Computed values

r2SCAN+D3(BJ) run on CaCu2Zn2 (space group I4/mmm), neutral Cu vacancy (6-fold site), 30-atom cell finished: near-Fermi-level density of states (DOS, window half-width ≈ 0.4 eV) = 0.428 states/eV per atom
r2SCAN+rVV10 run on Ti3Ir2NiAl3 (space group #189), neutral Ti-site vacancy, 27-atom cell finished: near-Fermi-level density of states (DOS, window half-width ≈ 0.4 eV) = 0.526 states/eV per atom
r2SCAN+SOC run on Ru2Al3 (space group #139), substitutional Ag impurity at the Al site (next to 6 Al and 8 Ru), 1 in 15 finished: near-Fermi-level density of states (DOS, window half-width ≈ 0.4 eV) = 0.320 states/eV per atom
HSE run on Au3Cu (space group #221), substitutional Lu impurity at the Au site, 1 in 24 finished: near-Fermi-level density of states (DOS, window half-width ≈ 0.4 eV) = 0.260 states/eV per atom
GGA-PBEsol run on W2Rh3Co3 (space group P-6m2), neutral W-on-Rh antisite, 24-atom cell finished: near-Fermi-level density of states (DOS, window half-width ≈ 0.4 eV) = 0.859 states/eV per atom, spin polarization ratio near the Fermi energy = -0.84 %, total spin moment per cell = 1.058 Bohr magnetons, highest spin magnetic moment among all atomic sites = 0.173 Bohr magnetons
r2SCAN+rVV10 run on CrNbCN (space group R3m), Mo substituting for Nb, 1 in 7 (remark: doubtful) finished: near-Fermi-level density of states (DOS, window half-width ≈ 0.4 eV) = 0.229 states/eV per atom, spin polarization ratio near the Fermi energy = -39.07 %, total spin moment per cell = 13.21 Bohr magnetons, highest spin magnetic moment among all atomic sites = 2.262 Bohr magnetons
HSEsol run on Ti2In (space group #139), substitutional Pb impurity at the In site, 1 in 9 finished: near-Fermi-level density of states (DOS, window half-width ≈ 0.4 eV) = 0.578 states/eV per atom
mBEEF run on Ta2CSb2 (space group #166) finished: near-Fermi-level density of states (DOS, window half-width ≈ 0.4 eV) = 0.435 states/eV per atom
HSE run on Ta5Pd (space group #2) finished: near-Fermi-level density of states (DOS, window half-width ≈ 0.4 eV) = 0.568 states/eV per atom
GGA-PBEsol run on V15Ru (space group #221), neutral vanadium-site vacancy (site 1 of 4), 32-atom cell finished: near-Fermi-level density of states (DOS, window half-width ≈ 0.4 eV) = 1.366 states/eV per atom
revTPSS run on Ti3CoZn2 (space group #123), substitutional Ni impurity at the Co site, 1 in 4 (remark: doubtful: the cells may be in different spin or electronic states, so their differences needn't come from the stated change) finished: near-Fermi-level density of states (DOS, window half-width ≈ 0.4 eV) = 0.914 states/eV per atom, total spin moment per cell = 1.881 Bohr magnetons
r²SCAN run on Cr2Rh3 (space group #139), neutral Cr antisite on the Rh site (next to 4 Cr and 8 Rh), 25-atom cell (remark: doubtful: the cells may be in different spin or electronic states, so their differences needn't come from the stated change) finished: near-Fermi-level density of states (DOS, window half-width ≈ 0.4 eV) = 1.007 states/eV per atom
HSE run on Mn6IrCo (space group #187) finished: near-Fermi-level density of states (DOS, window half-width ≈ 0.4 eV) = 0.767 states/eV per atom
r2SCAN+rVV10 run on MoNi2Si2 (space group #127), neutral Si antisite on the Mo site, 30-atom cell finished: near-Fermi-level density of states (DOS, window half-width ≈ 0.4 eV) = 0.269 states/eV per atom
r2SCAN+SOC run on Ti4WAl2C3 (space group #160) finished: near-Fermi-level density of states (DOS, window half-width ≈ 0.4 eV) = 0.334 states/eV per atom
r2SCAN+rVV10 run on perovskite lanthanum titanium trioxide (space group #62), substitutional Pt impurity at the Ti site, 1 in 8 finished: near-Fermi-level density of states (DOS, window half-width ≈ 0.4 eV) = 0.410 states/eV per atom